Calculated properties

r2SCAN on HSE06 geometries predicts that Ge on Ga's site next to N on O's site in β-Ga2O3 (space group C2/m) (charge +1, spin 1/2, on the Ga site with 4 O at a mean 1.84 Å and the O site with 3 Ga at a mean 1.87 Å, about C1 symmetry, nucleus: O with 3 Ga at 1.84 to 1.94 Å, 2.93 Å from the atom with the most spin) (remark: in a test radical the isotropic part was over 25% off the all-electron value) has an a_iso(¹⁷O) of -5.85 MHz and a uniaxial hyperfine constant b of the oxygen-17 nucleus (A∥ = a + 2b) of -6.02 MHz.
r2SCAN on HSE06 geometries gives C on O's site next to Si on Al's site in α-Al2O3 (space group R-3c) (charge 0, spin 1/2, about C1 symmetry, nucleus: O with 4 Al at 1.85 to 1.97 Å, 2.74 Å from the atom with the most spin) (remark: in a test radical the isotropic part was over 25% off the all-electron value) an a_iso(¹⁷O) of -26.3 MHz and a uniaxial hyperfine constant b of the oxygen-17 nucleus (A∥ = a + 2b) of -5.60 MHz.
DD-PBE0 on HSE06 geometries predicts that Sn-site Ru in rutile tin dioxide (charge 0, spin 1, about D2h symmetry, nucleus: O with 1 Ru at 2.01 Å and 2 Sn at 2.07 Å, 2.01 Å from the atom with the most spin, mean of 4 alike) has an a_iso(¹⁷O) of -2.10 MHz, a uniaxial hyperfine constant b of the oxygen-17 nucleus (A∥ = a + 2b) of -5.82 MHz, a ¹⁷O nuclear quadrupole coupling e²Qq/h of 6.09 MHz and an atomic spin population (Voronoi partitioning) of 0.058 electrons.
PBEsol on HSE06 geometries predicts that Zr-site Mn in monoclinic zirconia (charge -2, spin 5/2, about C1 symmetry, nucleus: O with 3 Zr at 2.10 to 2.19 Å and 1 Mn at 2.45 Å, 2.45 Å from the atom with the most spin) has an a_iso(¹⁷O) of -5.35 MHz, a uniaxial hyperfine constant b of the oxygen-17 nucleus (A∥ = a + 2b) of -1.12 MHz, a ¹⁷O nuclear quadrupole coupling e²Qq/h of 1.12 MHz and an atomic spin population (Voronoi partitioning) of 0.037 electrons.
r2SCAN on HSE06 geometries gives Ag on Zn's site next to Na on Zn's site in wurtzite ZnO (space group P63mc) (charge 0, spin 1, about Cs symmetry, nucleus: O with 2 Zn at 1.95 Å, 1 Ag at 2.06 Å and 1 Na at 2.24 Å, 2.06 Å from the atom with the most spin) (remark: in a test radical the isotropic part was over 25% off the all-electron value) an a_iso(¹⁷O) of -31.8 MHz and a uniaxial hyperfine constant b of the oxygen-17 nucleus (A∥ = a + 2b) of -25.4 MHz.
r2SCAN on HSE06 geometries predicts that Hf on Si's site next to S on O's site in alpha-quartz SiO2 (space group P3221) (charge +3, spin 1/2, about C1 symmetry, nucleus: O with 1 Si at 1.66 Å and 1 Hf at 1.89 Å, 2.93 Å from the atom with the most spin) (remark: in a test radical the isotropic part was over 25% off the all-electron value) has an a_iso(¹⁷O) of -8.85 MHz and a uniaxial hyperfine constant b of the oxygen-17 nucleus (A∥ = a + 2b) of -2.90 MHz.
DD-PBE0 on HSE06 geometries predicts that the N-vacancy pair (N_O–V_In) in c-indium oxide (charge 0, spin 1, on the In site with 6 O at a mean 2.19 Å, about C1 symmetry, nucleus: O with 1 N at 1.24 Å, 1.24 Å from the atom with the most spin) has an a_iso(¹⁷O) of -27.6 MHz, a uniaxial hyperfine constant b of the oxygen-17 nucleus (A∥ = a + 2b) of 26.2 MHz, a ¹⁷O nuclear quadrupole coupling e²Qq/h of -7.43 MHz and an atomic spin population (Voronoi partitioning) of 0.584 electrons.
DD-PBE0 on HSE06 geometries predicts that the N-Ti pair (N_O–Ti_Hf) in ordered Hf0.5Zr0.5O2 (space group Pc, #7) (polar orthorhombic phase, Hf and Zr in alternate (001) planes, charge 0, spin 1/2, on the O site with 2 Hf and 1 Zr at a mean 2.11 Å, about C1 symmetry, nucleus: O with 2 Hf at 2.03 to 2.16 Å and 1 Zr at 2.16 Å, 2.69 Å from the atom with the most spin) (remark: this charge is never the stable one) has an a_iso(¹⁷O) of -12.2 MHz, a uniaxial hyperfine constant b of the oxygen-17 nucleus (A∥ = a + 2b) of -6.71 MHz, a ¹⁷O nuclear quadrupole coupling e²Qq/h of 1.67 MHz and an atomic spin population (Voronoi partitioning) of 0.039 electrons.
r2SCAN on HSE06 geometries gives the Al-N pair (Al_Ge–N_O) in alpha-quartz germanium dioxide (space group P3121, #152) (charge 0, spin 1, about C1 symmetry, nucleus: O with 2 Ge at 1.73 to 1.74 Å, 2.68 Å from the atom with the most spin) (remark: in a test radical the isotropic part was over 25% off the all-electron value) an a_iso(¹⁷O) of -9.39 MHz and a uniaxial hyperfine constant b of the oxygen-17 nucleus (A∥ = a + 2b) of -2.65 MHz.
r2SCAN on HSE06 geometries gives the Ge-N pair (Ge_Y–N_O) in bixbyite yttrium oxide (charge +3, spin 1/2, on the Y site with 6 O at a mean 2.28 Å, about C1 symmetry, nucleus: O with 1 Ge at 1.93 Å and 3 Y at 2.35 to 2.40 Å, 2.93 Å from the atom with the most spin) (remark: in a test radical the isotropic part was over 25% off the all-electron value) an a_iso(¹⁷O) of -4.77 MHz and a uniaxial hyperfine constant b of the oxygen-17 nucleus (A∥ = a + 2b) of -2.71 MHz.
DD-PBE0 on HSE06 geometries gives La-site Co in hexagonal lanthanum oxide (charge +3, spin 5/2, about Cs symmetry, nucleus: O with 1 Co at 1.83 Å and 3 La at 2.40 to 2.44 Å, 1.83 Å from the atom with the most spin) (remark: a lower, rearranged state exists) an a_iso(¹⁷O) of -13.3 MHz, a uniaxial hyperfine constant b of the oxygen-17 nucleus (A∥ = a + 2b) of -4.92 MHz, a ¹⁷O nuclear quadrupole coupling e²Qq/h of -3.50 MHz and an atomic spin population (Voronoi partitioning) of 0.340 electrons.
HSE06 hybrid DFT gives the Si-W pair (Si_Hf–W_Hf) in m-hafnium oxide (charge -2, spin 1, about C1 symmetry, nucleus: O with 1 Si at 1.70 Å and 2 Hf at 2.13 to 2.15 Å, 4.6 Å from the atom with the most spin) (remark: may be spin-contaminated) an a_iso(¹⁷O) of 16.5 MHz, a uniaxial hyperfine constant b of the oxygen-17 nucleus (A∥ = a + 2b) of 4.09 MHz, a ¹⁷O nuclear quadrupole coupling e²Qq/h of 2.72 MHz, a η_EFG of 0.83, an atomic spin population (Voronoi partitioning) of -0.047 electrons and a s-projected spin magnetization within the atom's PAW sphere of -0.004 electrons.
HSE06 hybrid DFT predicts that the Ga-H pair (Ga_Ti–H_i) in rutile titanium dioxide (charge -1, spin 1/2, about C1 symmetry, nucleus: O with 3 Ti at 1.88 to 2.04 Å, 2.04 Å from the atom with the most spin) has an a_iso(¹⁷O) of 5.73 MHz, a uniaxial hyperfine constant b of the oxygen-17 nucleus (A∥ = a + 2b) of -2.47 MHz, a ¹⁷O nuclear quadrupole coupling e²Qq/h of 1.39 MHz, a η_EFG of 0.78, an atomic spin population (Voronoi partitioning) of 0.015 electrons and a s-projected spin magnetization within the atom's PAW sphere of -0.001 electrons.
HSE06 hybrid DFT gives F on O's site next to a vacancy of O in HfSiO4 (space group I41/amd) (charge 0, spin 1/2, about Cs symmetry, nucleus: O with 1 Si at 1.63 Å and 2 Hf at 2.12 to 2.25 Å, 3.03 Å from the atom with the most spin, mean of 2 alike) (remark: this charge is never the stable one) an a_iso(¹⁷O) of -28.6 MHz, a uniaxial hyperfine constant b of the oxygen-17 nucleus (A∥ = a + 2b) of -6.24 MHz, an atomic spin population (Voronoi partitioning) of 0.054 electrons, a s-projected spin magnetization within the atom's PAW sphere of 0.003 electrons and a site-projected net spin of p character (PAW sphere) of 0.028 electrons.
r2SCAN on HSE06 geometries predicts that Mg-site Ni in rock salt magnesium oxide (charge -1, spin 1/2, about D2h symmetry, nucleus: O with 5 Mg at 1.98 to 2.08 Å and 1 Ni at 2.26 Å, 2.26 Å from the atom with the most spin, mean of 2 alike) (remark: in a test radical the isotropic part was over 25% off the all-electron value) has an a_iso(¹⁷O) of -3.75 MHz and a uniaxial hyperfine constant b of the oxygen-17 nucleus (A∥ = a + 2b) of -2.17 MHz.
DD-PBE0 on HSE06 geometries predicts that Ti-site Tc in antiferrodistortive strontium titanate (charge -1, spin 1, about C2h symmetry, nucleus: O with 2 Ti at 1.91 to 2.00 Å and 2 Sr at 2.65 to 2.71 Å, 4.42 Å from the atom with the most spin, mean of 4 alike) (remark: some of the distortion may be the host's own) has an a_iso(¹⁷O) of -0.53 MHz, a uniaxial hyperfine constant b of the oxygen-17 nucleus (A∥ = a + 2b) of -0.35 MHz, a ¹⁷O nuclear quadrupole coupling e²Qq/h of -0.95 MHz and an atomic spin population (Voronoi partitioning) of 0.002 electrons.